Simulation summary

[HSE06] scandium zinc cadmium silicide Sc6Zn2Cd3Si [No. 38]: density of states within about 0.4 eV of the Fermi level = 0.521 states/eV per atom, energy of mixing from Sc6Zn5Si and Sc6Cd5Si in the Cmmm structure = 17.25 meV/atom